[HSE12s] Mg-Rh compound MgRh2, thin (10-10)-oriented layer, roughly 13 Å in thickness, outermost Mg sites occupied by Al: density of states N(E) averaged over approximately EF ± 0.2 eV = 0.381 states/eV per atom
[DFT (PBEsol)] YZrB4 (yttrium zirconium boride) (space group P6/mmm, #191): density of states N(E) averaged over approximately EF ± 0.4 eV = 0.238 states/eV per atom